formula & symmetry & method & average DOS within approximately ±0.2 eV of the Fermi level [states/eV per atom] \\
\hline
orthorhombic Zr$_{4}$C$_{3}$N & Cmmm & HSE06 & 0.146 \\